Simulation summary

crystal	case	theory	remark	chlorine–fluorine bond length [Å]	Δz above the uppermost heavy atom of the adsorbate-free surface [Å]
α-cristobalite SiO2(101) with 4.9 Si-CH3 per nm²	Cl atom (in ClF, which has no bond to the surface; bonded to F) of reacted ClF3 (split into ClF (with no bond to the surface), CH3F (with CH3 from the slab, with no bond to the surface) and F (on Si)), coverage 0.61 per nm²	r²SCAN+rVV10	other products may be lower	1.64	0.9